With SevenNet-l3i5 (machine-learned potential), we obtain for tetragonal Sc4PdHg (space group P4/mmm) a formation energy from the elements of -0.45 eV/atom. With r²SCAN, we obtain for rhombohedral SnSi3 (space group R-3m) (+3% biaxial strain in the (0001) plane) a cell volume per atom of 24.7 Å^3/atom. With r²SCAN, we obtain for Ti6Al2O (space group P-3m1) a calculated band gap E_g of 0.00 eV. Calculations on blue gold (AuIn2) (+1% biaxial strain in the (110) plane, other dimensions held) with r²SCAN+SOC yield a N(E) within ~0.2 eV of E_F of 0.338 states/eV per atom, a Fermi velocity averaged over the Fermi surface of 11.38 10⁵ m/s, an energy relative to the unstrained structure of 1.904 meV per atom and an avg. in-plane stress (+ = tension) of 1.447 GPa. With GGA-PBEsol, we obtain for tetragonal AgCuPS4 (space group I-4) (-1.5% biaxial strain in the (001) plane) a N(E) within ~0.2 eV of E_F of 0.747 states/eV per atom, an energy relative to the unstrained structure of 1.256 meV per atom and an avg. in-plane stress (+ = tension) of -0.486 GPa. Calculations on hexagonal Mg2Sn (space group P63/mmc) (on the lattice of Mg2Ga) with r²SCAN yield a ρ_ab (phonon-limited, 300 K) of 7.443 μΩ-cm, a phonon-limited resistivity along the c axis at 300 K of 8.553 μΩ-cm, an e-ph coupling constant of 0.448 and a 300 K electron mean free path of 14.19 nm. Calculations on Ti4IrZn (space group P4/mmm) with PET-OMat-S (machine-learned potential) yield a formation energy from the elements of -0.44 eV/atom. With GGA-PBEsol, we obtain for monoclinic Rb2LiAgThO4 (space group Cm) an average high-frequency dielectric constant of 4.077 and an orientationally averaged refractive index in the long-wavelength limit of 2.019.